Simulation summary

Within r2SCAN molecular dynamics, one impact of a neutral 25 eV Ar atom on reconstructed variant of F-bearing amorphous SiO2 (incident along the normal, aimed at a point 0.1 Å from the highest atom, which is F, on a line that passes 0.10 Å from F 0.8 Å above the top and 1.02 Å from Si 0.4 Å below the top, slab at 0 K, at the moment of the greatest force on the projectile) (remark: one trajectory, not a mean; a learned potential made the glass) is found to have a total force on the impinging particle of 32.0 eV/Å and an internuclear distance between the projectile and the closest F atom of 1.54 Å. Within r2SCAN+rVV10, SiMe3Cl adsorbed on GaAs(100)-(2×2), ending in As-S pairs (undissociated, 0.78 molecules/nm²) (remark: not checked against measurements) is found to have an E_ad (negative values indicate attraction to the surface) of -0.59 eV.